Relaxed structures from a DFT study of an O vacancy near the interface of HfO2/SiO2 on Si(001)

They can include metastable forms and reference structures, such as a clean host or a free molecule. Learned potentials proposed many of the starting structures, and made any amorphous part.

A periodic cell (H4Hf33O129Si122, charge +1, net moment 1 μB), relaxed in r2SCAN:
288
Lattice="10.8885 0 0 0 10.8885 0 1.0762 -0.3654 37.9438" pbc="T T T"
O 2.851 2.754 0.074
Si 4.039 3.872 0.094
O 8.331 8.136 0.197
Si 9.47 9.295 0.225
Si 2.015 7.074 0.343
Si 1.595 1.757 0.353
Si 4.117 9.414 0.371
Si 7.5 1.828 0.507
Si 9.192 3.604 0.549
Si 7.22 6.987 0.48
Si 0.255 8.176 1.52
Si 2.838 0.083 1.57
Si 5.667 2.831 1.576
Si 3.065 5.465 1.641
Si 8.484 0.053 1.67
Si 5.643 8.222 1.712
Si 0.111 2.79 1.808
Si 8.333 5.4 1.778
Si 4.283 1.419 2.915
Si 1.586 4.181 3.006
Si 9.802 6.819 2.966
Si 1.543 9.563 2.96
Si 7.046 9.601 3.005
Si 9.788 1.323 3.147
Si 6.923 4.126 3.11
Si 4.349 6.815 3.074
Si 5.638 0.062 4.342
Si 2.939 2.763 4.34
Si 2.922 8.208 4.348
Si 8.414 8.191 4.342
Si 8.35 2.73 4.405
Si 0.237 5.508 4.403
Si 0.261 -0.025 4.459
Si 5.651 5.49 4.501
Si 9.744 4.114 5.733
Si 1.581 6.865 5.749
Si 4.296 9.568 5.719
Si 1.614 1.397 5.751
Si 6.99 1.385 5.75
Si 4.261 4.104 5.768
Si 7.065 6.858 5.77
Si 9.746 9.521 5.764
Si 2.959 0.037 7.131
Si 8.369 0.017 7.094
Si 0.22 2.75 7.107
Si 5.645 2.751 7.117
Si 2.92 5.492 7.115
Si 8.403 5.47 7.136
Si 0.214 8.179 7.14
Si 5.669 8.215 7.112
Si 4.321 1.397 8.498
Si 9.724 1.381 8.453
Si 1.568 4.134 8.469
Si 7.009 4.103 8.474
Si 4.304 6.831 8.469
Si 9.751 6.827 8.513
Si 1.58 9.548 8.474
Si 7.034 9.565 8.482
Si 11.063 -0.003 9.817
Si 8.354 2.725 9.843
Si 2.96 2.8 9.824
Si 2.958 8.199 9.846
Si 5.698 0.042 9.857
Si 5.657 5.465 9.85
Si 11.104 5.461 9.873
Si 8.373 8.193 9.867
Si 1.569 1.395 11.062
Si 9.691 4.103 11.186
Si 1.592 6.837 11.205
Si 6.997 6.831 11.216
Si 4.362 9.55 11.188
Si 7.032 1.375 11.276
Si 4.324 4.121 11.26
Si 9.712 9.553 11.255
Si 2.971 0.101 12.405
Si 11.068 2.67 12.435
Si 2.97 5.53 12.603
Si 8.345 5.473 12.584
Si 5.687 8.196 12.636
Si 11.114 8.186 12.578
Si 8.334 -0.026 12.694
Si 5.682 2.745 12.657
Si 1.534 4.058 13.711
Si 1.674 9.617 13.743
Si 4.284 1.327 13.933
Si 9.791 1.335 13.923
Si 9.74 6.829 13.937
Si 7.018 4.13 14.034
Si 4.256 6.932 14.049
Si 7.009 9.496 14.159
Si 2.626 2.535 15.079
Si 10.945 5.194 15.087
Si 0.561 0.191 15.174
Si 8.732 2.97 15.207
Si 3.28 8.788 15.234
Si 5.101 10.419 15.249
Si 5.85 5.775 15.33
Si 8.251 7.858 15.479
O 1.569 1.402 15.602
O 9.85 4.091 15.672
O 7.064 6.777 15.757
H 0.848 5.82 16.168
O 3.047 3.348 16.415
O 8.187 2.185 16.526
H 5.381 -0.035 16.646
O 11.203 10.252 16.566
O 5.112 5.427 16.734
O 2.488 8.662 16.69
O 8.915 8.106 16.962
Si 1.285 9.371 17.553
O 6.472 3.555 17.864
Si 7.855 2.724 18.025
Si 2.585 3.394 17.972
O 10.033 5.923 17.99
O 1.062 3.991 18.084
Si 5.316 4.654 18.137
Si 9.788 7.511 18.214
O 11.226 8.253 18.231
O 9.219 3.486 18.502
O 2.675 1.906 18.569
O 3.827 4.22 18.642
Si 10.497 4.508 18.664
O 1.969 10.276 18.7
O 7.436 1.52 18.99
O 5.96 5.565 19.306
Si 2.071 0.775 19.542
O 9.007 7.749 19.64
O 0.568 1.291 19.899
O 6.663 10.083 19.999
O 10.719 4.758 20.231
Si 7.53 0.556 20.276
O 9.13 0.272 20.441
Si 6.39 5.191 20.829
O 2.939 0.596 20.884
Si 10.392 1.043 21.068
O 7.833 4.532 21.096
Si 9.199 8 21.24
Hf 5.997 8.814 21.338
O 5.283 4.161 21.453
O 6.385 6.668 21.521
O 10.373 8.961 21.593
O 7.081 1.218 21.67
O 3.255 5.763 21.682
O 10.033 2.427 21.91
Hf 9.719 4.473 21.852
O 4.147 8.236 21.898
O 9.322 6.588 22.09
O 7.86 8.581 22.067
O 2.853 3.146 22.185
Si 3.889 4.37 22.214
O 1.551 7.7 22.17
O 11.046 0.288 22.346
Si 3.015 7.19 22.39
O 5.387 10.29 22.598
Hf 3.154 1.041 22.806
Hf 0.695 9.239 23.139
O 11.295 4.816 23.166
Hf 7.581 6.645 23.349
O 2.585 9.964 23.304
Hf 6.579 0.858 23.561
O 4.903 1.964 23.611
O 1.594 1.815 23.753
O 6.471 5.015 23.838
O 3.839 4.606 23.87
Hf 10.437 1.547 23.97
O 8.409 1.994 24.024
O 8.861 4.871 23.962
O 3.347 7.212 24.067
O 5.88 7.623 24.054
Hf 1.848 3.829 24.2
Hf 4.438 9.203 24.151
O 11.465 7.833 24.678
O 10.632 10.607 24.743
Hf 10.431 6.038 24.75
O 8.729 7.457 24.803
O 6.223 10.152 24.91
Hf 7.506 3.614 25.034
Hf 5.039 5.928 25.002
O 3.72 0.336 25.083
O 10.999 3.07 25.279
O 1.377 5.482 25.49
O 6.585 1.675 25.57
Hf 4.544 2.199 25.756
O 2.717 3.012 25.926
O 5.589 4.014 25.946
Hf 2.16 7.314 26.03
O 3.718 8.771 26.052
O 6.695 6.272 26.342
O 3.762 6.014 26.533
O 8.602 9.767 26.544
O 9.777 5.987 26.62
Hf 6.819 -0.24 26.778
Hf 8.294 7.586 26.798
Hf 10.523 10.421 26.796
O 1.455 0.771 26.864
O 7.988 3.753 26.935
O 1.281 9.113 26.889
Hf 3.023 10.472 26.929
O 9.92 1.45 27.059
Hf 0.937 2.71 27.182
O 4.695 0.883 27.381
O 6.489 8.815 27.57
Hf 6.498 4.911 27.905
O 9.969 7.929 28.038
O 1.952 6.896 28.095
O 7.261 1.131 28.219
O 10.384 3.907 28.219
Hf 8.869 2.491 28.398
O 2.234 3.784 28.355
O 4.903 3.652 28.467
Hf 3.375 5.459 28.518
O 8.011 6.162 28.566
Hf 9.943 5.845 28.759
O 5.219 6.382 28.872
O 2.776 9.719 28.892
O 10.616 10.323 28.875
Hf 0.83 8.501 28.984
Hf 5.602 1.879 29.252
O 0.922 1.863 29.357
O 7.274 3.446 29.444
Hf 5.767 8.323 29.397
O 5.42 10.48 29.688
O 3.73 1.499 29.919
O 11.07 6.914 30.124
Hf 2.361 2.945 30.231
O 9.268 1.87 30.297
O 2.947 5.062 30.421
O 7.391 8.207 30.367
Hf 3.619 10.361 30.542
Hf 10.889 0.478 30.579
O 9.504 4.663 30.743
O 4.415 8.463 30.912
O 0.897 9.343 30.888
O 5.829 2.495 31.333
Hf 7.909 3.213 31.422
O 1.915 0.844 31.598
O 1.036 3.678 31.655
Si 10.555 4.498 31.947
Si 7.713 8.392 31.936
Hf 11.156 7.847 32.128
O 3.491 3.352 32.193
O 7.048 4.862 32.175
O 2.386 7.174 32.249
O 9.164 7.814 32.214
O 9.887 0.066 32.277
O 7.463 9.932 32.334
Hf 2.486 5.148 32.478
O 11.214 5.795 32.634
O 7.813 1.681 32.67
Si 4.827 2.561 32.661
O 6.497 7.573 32.742
O 3.134 9.784 32.697
Si 8.425 0.218 32.93
O 4.222 1.03 32.851
Si 2.695 0.428 32.986
O 4.724 5.915 33.019
Hf 4.03 7.93 32.951
O 9.733 3.584 33.051
Si 6.368 5.946 33.123
O 11.195 8.706 33.922
O 1.864 0.738 34.302
O 2.4 5.201 34.442
O 7.162 5.855 34.546
O 8.315 0.043 34.56
Si 9.964 3.447 34.702
O 3.38 7.631 34.821
O 11.481 2.885 35.04
Si 5.073 2.777 35.117
O 6.204 1.587 35.336
O 3.436 2.529 35.253
O 8.783 2.522 35.261
O 9.629 4.923 35.263
O 9.241 7.481 35.257
Si 1.914 1.944 35.391
Si 2.413 6.466 35.438
Si 10.743 8.147 35.35
Si 7.802 1.248 35.501
Si 8.482 6.068 35.474
O 11.799 6.994 35.766
O 5.407 3.768 36.423
O 10.793 9.252 36.581
O 1.837 1.277 36.873
O 2.859 5.9 36.903
O 8.059 0.819 37.035
O 7.877 5.985 36.985
H 5.842 9.614 37.103
H 10.77 3.691 37.181
O 4.106 7.914 37.86

A periodic cell (H4Hf33O129Si122, charge +2), relaxed in r2SCAN:
288
Lattice="10.8885 0 0 0 10.8885 0 1.0762 -0.3654 37.9438" pbc="T T T"
O 8.365 8.122 0.165
Si 9.492 9.293 0.239
Si 1.718 1.712 0.389
Si 2.011 7.048 0.389
Si 4.151 9.359 0.398
Si 4.196 3.98 0.52
Si 7.25 6.985 0.493
Si 7.526 1.85 0.567
Si 9.24 3.609 0.589
Si 0.273 8.185 1.54
Si 2.91 0.046 1.615
Si 8.512 0.05 1.674
Si 5.684 8.205 1.741
Si 0.218 2.82 1.799
Si 5.776 2.813 1.795
Si 8.367 5.409 1.801
Si 2.989 5.496 1.821
Si 4.3 1.404 3.018
Si 9.822 6.834 3.005
Si 1.567 9.56 2.999
Si 7.073 9.606 3.037
Si 9.857 1.328 3.131
Si 1.57 4.171 3.151
Si 7.02 4.172 3.234
Si 4.393 6.837 3.153
Si 5.678 0.046 4.399
Si 8.44 2.732 4.442
Si 2.961 2.758 4.423
Si 2.954 8.226 4.395
Si 8.437 8.204 4.372
Si 0.292 -0.015 4.481
Si 0.227 5.536 4.476
Si 5.687 5.51 4.573
Si 1.631 1.391 5.811
Si 7.041 1.395 5.775
Si 4.295 4.111 5.825
Si 9.775 4.121 5.81
Si 1.611 6.881 5.795
Si 7.099 6.884 5.828
Si 9.774 9.533 5.792
Si 4.324 9.573 5.78
Si 8.403 0.025 7.119
Si 5.688 2.755 7.142
Si 2.948 5.503 7.149
Si 2.985 0.042 7.175
Si 0.254 2.757 7.158
Si 8.423 5.481 7.181
Si 0.242 8.195 7.167
Si 5.697 8.226 7.159
Si 4.356 1.408 8.526
Si 9.749 1.389 8.491
Si 1.602 4.146 8.507
Si 7.031 4.113 8.513
Si 4.329 6.839 8.508
Si 9.781 6.84 8.544
Si 1.602 9.555 8.513
Si 7.066 9.582 8.515
Si 11.087 0.005 9.843
Si 2.996 2.812 9.843
Si 5.727 0.054 9.877
Si 8.376 2.734 9.863
Si 5.679 5.473 9.876
Si 11.131 5.473 9.892
Si 2.98 8.206 9.87
Si 8.402 8.207 9.885
Si 1.598 1.408 11.077
Si 9.714 4.115 11.199
Si 1.613 6.846 11.23
Si 7.022 6.847 11.23
Si 4.386 9.563 11.204
Si 7.055 1.385 11.298
Si 4.348 4.129 11.286
Si 9.735 9.562 11.28
Si 3 0.113 12.408
Si 11.088 2.682 12.431
Si 2.989 5.535 12.613
Si 8.372 5.492 12.581
Si 5.708 8.208 12.638
Si 11.135 8.196 12.591
Si 8.353 -0.015 12.707
Si 5.705 2.751 12.669
Si 1.549 4.064 13.715
Si 1.699 9.632 13.746
Si 4.307 1.333 13.945
Si 9.814 1.351 13.927
Si 7.044 4.149 14.025
Si 9.758 6.841 13.951
Si 4.278 6.94 14.048
Si 7.021 9.509 14.168
Si 2.639 2.534 15.064
Si 10.963 5.204 15.086
Si 0.58 0.204 15.162
Si 8.755 2.996 15.183
Si 3.299 8.787 15.224
Si 5.873 5.783 15.307
Si 5.112 10.419 15.259
Si 8.251 7.87 15.469
O 1.59 1.405 15.625
O 9.871 4.102 15.698
O 7.073 6.786 15.779
H 0.869 5.828 16.168
O 3.064 3.369 16.394
O 8.177 2.212 16.498
O 11.202 10.248 16.55
H 5.386 -0.038 16.661
O 5.126 5.405 16.708
O 2.491 8.639 16.68
O 8.908 8.129 16.964
Si 1.284 9.355 17.516
Si 2.585 3.409 17.935
O 6.455 3.532 17.919
Si 7.854 2.72 17.995
O 10.018 5.928 17.98
O 1.057 3.99 18.066
Si 5.303 4.65 18.11
Si 9.786 7.519 18.19
O 11.225 8.254 18.233
O 2.678 1.918 18.534
O 9.208 3.485 18.507
O 3.813 4.234 18.636
Si 10.489 4.506 18.619
O 1.967 10.265 18.67
O 7.476 1.482 18.941
O 5.937 5.583 19.282
Si 2.059 0.776 19.467
O 9.008 7.742 19.635
O 11.447 1.295 19.849
O 6.673 10.061 19.964
Si 7.541 0.535 20.225
O 10.714 4.754 20.199
O 9.132 0.235 20.446
O 2.925 0.595 20.822
Si 6.36 5.176 20.786
Si 10.4 1.028 21.02
O 7.805 4.532 21.09
Si 9.176 7.981 21.227
Hf 5.985 8.783 21.267
O 5.264 4.134 21.418
O 6.338 6.638 21.515
O 7.069 1.212 21.612
O 10.318 8.958 21.639
O 3.238 5.753 21.663
Hf 9.702 4.46 21.786
O 10.021 2.403 21.885
O 4.144 8.227 21.929
O 7.817 8.541 22.044
O 2.807 3.151 22.139
O 9.307 6.567 22.083
O 1.543 7.707 22.141
Si 3.871 4.352 22.168
O 11.096 0.29 22.296
Si 2.998 7.176 22.371
O 5.381 10.262 22.538
Hf 3.111 1.027 22.715
O 11.269 4.821 23.12
Hf 0.688 9.236 23.118
Hf 7.55 6.595 23.306
O 2.589 9.97 23.299
Hf 6.545 0.842 23.475
O 4.855 1.937 23.532
O 1.59 1.81 23.737
O 3.832 4.566 23.838
O 6.444 4.968 23.84
Hf 10.424 1.536 23.903
O 8.838 4.833 23.945
O 8.386 1.946 24.008
Hf 1.823 3.831 24.122
O 3.318 7.18 24.051
O 5.859 7.57 24.059
Hf 4.441 9.169 24.1
Hf 10.408 6.019 24.699
O 11.438 7.822 24.652
O 10.629 10.608 24.707
O 8.701 7.411 24.771
O 6.265 10.103 24.822
Hf 7.494 3.577 25.002
Hf 5.015 5.898 24.985
O 3.776 0.299 25.1
O 10.966 3.073 25.22
O 1.352 5.469 25.447
O 6.522 1.639 25.526
Hf 4.492 2.214 25.654
O 2.674 3.026 25.873
O 5.57 3.988 25.97
Hf 2.136 7.306 25.981
O 3.703 8.752 26.019
O 6.669 6.272 26.346
O 3.73 5.995 26.511
O 8.653 9.706 26.471
O 9.768 5.97 26.597
Hf 6.922 10.605 26.638
O 1.447 0.778 26.827
Hf 8.302 7.534 26.755
O 1.27 9.118 26.849
Hf 10.551 10.425 26.755
O 7.982 3.744 26.899
Hf 3.017 10.467 26.884
O 9.915 1.446 27.008
Hf 0.922 2.722 27.078
O 4.508 1.055 27.428
O 6.473 8.872 27.541
Hf 6.491 4.917 27.896
O 9.957 7.904 28.024
O 7.249 1.092 28.133
O 1.923 6.909 28.055
O 10.388 3.886 28.209
Hf 8.877 2.49 28.347
O 2.203 3.812 28.287
O 4.871 3.719 28.541
Hf 3.369 5.503 28.491
O 8.01 6.147 28.565
Hf 9.944 5.841 28.744
O 5.195 6.44 28.853
O 2.729 9.71 28.852
O 10.597 10.314 28.871
Hf 11.693 8.489 28.956
Hf 5.613 1.857 29.053
O 0.949 1.823 29.377
O 7.292 3.44 29.36
Hf 5.729 8.384 29.359
O 5.249 10.513 29.646
O 11.052 6.92 30.114
Hf 2.242 3.077 30.16
O 3.79 1.636 30.28
O 9.269 1.849 30.251
O 7.344 8.297 30.346
O 2.787 5.149 30.374
Hf 10.857 0.457 30.594
Hf 3.478 10.234 30.565
O 9.532 4.636 30.756
O 4.363 8.463 30.916
O 0.969 9.328 30.875
O 5.959 2.313 31.117
Hf 7.926 3.203 31.371
O 1.881 0.75 31.667
Si 4.503 2.177 31.746
O 1.049 3.658 31.703
Si 7.693 8.412 31.921
Si 10.566 4.498 31.983
O 3.609 3.438 32.059
O 6.991 4.805 32.133
Hf 11.156 7.843 32.13
O 9.159 7.847 32.156
O 9.829 0.066 32.303
O 2.413 7.183 32.299
O 7.42 9.933 32.387
Hf 2.545 5.176 32.505
O 11.236 5.809 32.623
O 7.818 1.726 32.651
O 6.488 7.539 32.696
O 4.206 1.052 32.849
O 3.157 9.758 32.813
Si 8.359 0.25 32.969
Si 2.685 0.393 33.046
O 4.716 5.895 33.03
Hf 4.061 7.918 33.028
O 9.746 3.596 33.084
Si 6.371 5.909 33.101
O 11.194 8.708 33.915
O 1.939 0.813 34.37
O 2.37 5.193 34.453
O 7.192 5.844 34.505
O 8.104 0.154 34.596
Si 9.932 3.474 34.743
O 3.408 7.583 34.864
O 11.447 2.883 35.095
O 9.24 7.504 35.228
O 8.7 2.592 35.27
O 3.438 2.697 35.334
O 9.646 4.96 35.279
Si 10.745 8.159 35.36
O 6.043 1.785 35.504
Si 1.913 2.017 35.455
Si 8.482 6.093 35.48
Si 2.404 6.439 35.484
Si 7.678 1.368 35.576
O 11.8 7.001 35.764
Si 4.829 2.64 36.17
O 10.808 9.264 36.58
O 5.489 3.974 36.836
O 1.941 1.303 36.91
O 2.842 5.863 36.942
O 7.872 6.018 36.98
O 7.958 0.933 37.093
H 5.843 9.561 37.109
H 10.741 3.711 37.198
O 4.248 2.217 37.769
O 4.135 7.856 37.888

A periodic cell (H4Hf33O129Si122, charge +2), relaxed in r2SCAN:
288
Lattice="10.8885 0 0 0 10.8885 0 1.0762 -0.3654 37.9438" pbc="T T T"
O 8.377 8.145 0.179
Si 9.527 9.293 0.225
Si 1.749 1.739 0.45
Si 2.024 7.055 0.357
Si 4.163 9.373 0.409
Si 7.265 7.006 0.513
Si 7.535 1.884 0.621
Si 9.25 3.634 0.635
Si 4.223 4.035 0.67
Si 0.294 8.189 1.542
Si 2.937 0.06 1.645
Si 8.535 0.058 1.671
Si 0.225 2.836 1.838
Si 8.373 5.434 1.838
Si 5.693 8.221 1.758
Si 5.802 2.827 1.882
Si 2.968 5.546 1.876
Si 9.839 6.854 3.025
Si 1.579 9.571 3.012
Si 7.089 9.624 3.047
Si 4.313 1.409 3.065
Si 9.86 1.339 3.151
Si 1.568 4.192 3.192
Si 4.396 6.873 3.186
Si 7.042 4.202 3.29
Si 5.697 0.053 4.429
Si 8.447 8.221 4.388
Si 2.96 8.253 4.427
Si 0.298 -0.006 4.496
Si 8.455 2.745 4.477
Si 2.966 2.773 4.452
Si 0.227 5.554 4.511
Si 5.686 5.535 4.604
Si 1.634 1.399 5.831
Si 7.053 1.407 5.803
Si 9.784 4.133 5.843
Si 1.621 6.896 5.82
Si 7.107 6.902 5.85
Si 9.782 9.545 5.811
Si 4.335 9.588 5.81
Si 4.302 4.124 5.851
Si 8.413 0.034 7.141
Si 2.99 0.055 7.197
Si 0.262 2.764 7.183
Si 5.694 2.765 7.163
Si 2.953 5.513 7.172
Si 8.424 5.492 7.203
Si 0.247 8.205 7.188
Si 5.705 8.237 7.184
Si 4.361 1.418 8.546
Si 9.756 1.396 8.513
Si 7.035 4.121 8.534
Si 1.61 4.153 8.528
Si 4.336 6.846 8.529
Si 1.608 9.563 8.533
Si 7.074 9.592 8.535
Si 9.787 6.848 8.561
Si 11.093 0.01 9.863
Si 5.731 0.06 9.894
Si 8.379 2.738 9.881
Si 3.002 2.819 9.862
Si 5.681 5.477 9.897
Si 11.134 5.477 9.907
Si 2.983 8.21 9.888
Si 8.406 8.213 9.901
Si 1.605 1.413 11.093
Si 9.719 4.116 11.213
Si 1.616 6.847 11.245
Si 7.027 6.852 11.244
Si 4.39 9.566 11.218
Si 7.057 1.388 11.314
Si 4.351 4.132 11.304
Si 9.738 9.565 11.296
Si 3.004 0.113 12.421
Si 11.092 2.682 12.444
Si 2.989 5.534 12.628
Si 8.376 5.493 12.588
Si 11.136 8.194 12.604
Si 8.353 -0.016 12.719
Si 5.705 2.749 12.684
Si 5.71 8.208 12.651
Si 1.551 4.061 13.732
Si 1.702 9.628 13.753
Si 9.817 1.347 13.934
Si 4.309 1.329 13.962
Si 7.047 4.151 14.029
Si 9.759 6.837 13.961
Si 4.281 6.936 14.058
Si 7.02 9.508 14.18
Si 2.636 2.522 15.078
Si 10.964 5.201 15.1
Si 0.577 0.191 15.169
Si 8.755 2.995 15.181
Si 3.3 8.778 15.23
Si 5.87 5.773 15.316
Si 5.111 10.414 15.275
Si 8.244 7.863 15.47
O 1.586 1.393 15.634
O 9.871 4.096 15.704
O 7.064 6.782 15.79
H 0.869 5.825 16.181
O 3.057 3.346 16.414
O 8.158 2.207 16.482
O 11.197 10.227 16.551
H 5.386 -0.045 16.677
O 5.122 5.375 16.71
O 2.484 8.615 16.678
O 8.908 8.122 16.959
Si 1.277 9.331 17.515
O 6.428 3.49 17.933
Si 7.836 2.691 17.986
Si 2.566 3.385 17.951
O 10.001 5.905 17.97
O 1.037 3.965 18.067
Si 5.285 4.619 18.114
Si 9.777 7.497 18.181
O 11.22 8.227 18.229
O 9.187 3.461 18.5
O 2.653 1.897 18.559
O 3.794 4.216 18.645
Si 10.467 4.483 18.616
O 1.966 10.238 18.665
O 7.478 1.426 18.901
O 5.924 5.553 19.28
Si 2.045 0.739 19.481
O 8.987 7.718 19.616
O 11.426 1.236 19.866
O 6.655 10.013 19.929
Si 7.516 0.491 20.195
O 10.689 4.734 20.195
O 9.102 0.196 20.452
O 2.908 0.543 20.832
Si 6.345 5.135 20.785
Si 10.37 0.987 21.031
O 7.788 4.481 21.072
Si 9.159 7.954 21.206
Hf 5.96 8.73 21.226
O 5.244 4.09 21.405
O 6.334 6.605 21.499
O 7.021 1.184 21.566
O 3.212 5.691 21.638
O 10.316 8.916 21.612
Hf 9.676 4.426 21.78
O 10.01 2.373 21.88
O 4.116 8.161 21.914
O 7.798 8.523 22.016
O 2.769 3.097 22.122
Si 3.843 4.291 22.147
O 9.282 6.542 22.063
O 1.503 7.624 22.152
O 11.035 0.239 22.322
Si 2.967 7.105 22.358
O 5.377 10.197 22.5
Hf 3.062 0.977 22.735
O 11.254 4.807 23.108
Hf 0.663 9.172 23.119
O 2.545 9.891 23.232
Hf 7.537 6.604 23.3
Hf 6.519 0.801 23.43
O 4.831 1.898 23.478
O 1.539 1.784 23.735
O 3.801 4.5 23.82
O 6.421 4.978 23.774
Hf 10.382 1.476 23.917
O 8.814 4.831 23.927
O 8.359 1.913 23.958
O 3.305 7.092 24.036
O 5.84 7.558 24.039
Hf 4.407 9.109 24.041
Hf 1.786 3.797 24.102
Hf 10.395 6.005 24.681
O 11.454 7.778 24.669
O 8.705 7.43 24.754
O 6.164 10.108 24.819
O 10.621 10.56 24.757
Hf 7.445 3.561 24.931
O 3.624 0.313 24.975
Hf 4.989 5.861 24.956
O 10.92 3.054 25.191
O 6.492 1.638 25.448
O 1.328 5.414 25.456
Hf 4.468 2.203 25.575
O 5.541 3.969 25.839
O 2.636 3 25.897
O 3.651 8.711 25.944
Hf 2.135 7.23 26.019
O 6.663 6.28 26.308
O 3.742 5.905 26.542
O 8.545 9.748 26.523
Hf 6.763 -0.24 26.648
O 9.751 5.967 26.567
Hf 8.278 7.584 26.74
O 7.921 3.738 26.83
O 1.253 9.092 26.845
Hf 2.968 10.437 26.79
Hf 10.474 10.368 26.806
O 1.402 0.769 26.987
O 9.879 1.421 26.984
Hf 0.854 2.72 27.033
O 4.575 0.878 27.224
O 6.324 8.887 27.495
Hf 6.519 4.969 27.875
O 10.029 7.942 27.917
O 7.113 1.212 28.084
O 10.325 3.876 28.12
O 1.938 6.796 28.092
Hf 8.78 2.484 28.26
O 2.069 3.719 28.437
O 4.92 3.686 28.357
Hf 3.414 5.309 28.512
O 8.05 6.275 28.505
Hf 9.974 5.859 28.652
O 2.857 9.568 28.739
O 5.164 6.419 28.878
Hf 0.883 8.501 28.924
O 10.538 10.277 28.927
Hf 5.347 1.72 29.027
Hf 5.606 8.435 29.327
O 7.549 3.818 29.355
O 5.201 10.553 29.603
O 11.436 1.844 29.67
O 3.465 1.494 29.81
O 11.071 6.956 30.082
O 8.927 1.701 30.181
O 7.31 8.495 30.18
Hf 2.09 2.872 30.285
O 3.3 4.674 30.501
Hf 3.329 10.346 30.494
Hf 10.551 0.392 30.683
O 5.914 2.454 30.846
O 9.792 4.471 30.776
O 1.229 9.433 30.808
O 4.358 8.599 30.977
Hf 8.056 3.337 31.2
Si 7.922 8.741 31.647
O 9.525 8.886 31.56
O 1.914 1.041 31.737
O 1.354 4.012 31.961
Si 10.708 4.602 32.13
O 7.169 4.858 32.106
Hf 11.25 7.875 32.066
O 2.434 7.008 32.231
O 7.281 10.123 32.262
Si 5.453 2.269 32.39
O 9.482 0.689 32.483
Hf 3.309 5.029 32.537
O 7.378 7.526 32.568
O 4.407 1.048 32.671
O 10.681 6.085 32.708
O 7.064 1.906 32.828
O 3.053 9.918 32.789
O 4.651 3.556 32.911
O 5.068 6.335 32.88
Si 7.994 0.469 33.033
Si 2.837 0.613 33.01
Si 6.729 6.109 33.008
Hf 3.852 8.074 32.973
O 9.887 3.555 33.127
O 11.194 8.725 33.869
O 2.541 5.228 34.343
O 2.189 0.992 34.395
O 7.254 5.866 34.52
O 7.768 0.239 34.626
Si 9.966 3.458 34.781
O 3.356 7.659 34.841
O 8.702 2.561 35.234
O 11.46 2.881 35.208
O 9.273 7.509 35.227
O 9.659 4.927 35.347
Si 10.784 8.138 35.317
Si 2.432 6.437 35.419
Si 1.968 2.101 35.545
O 3.408 2.919 35.518
Si 8.53 6.098 35.507
O 5.981 1.953 35.596
Si 7.583 1.47 35.661
O 11.802 6.931 35.664
Si 4.804 2.817 36.308
O 10.879 9.219 36.562
O 2.862 5.887 36.895
O 2.004 1.298 36.955
O 5.515 4.099 37.004
O 7.902 6.039 36.999
O 7.917 1.008 37.148
H 5.859 9.585 37.127
H 10.739 3.745 37.247
O 4.263 2.3 37.88
O 4.153 7.868 37.886
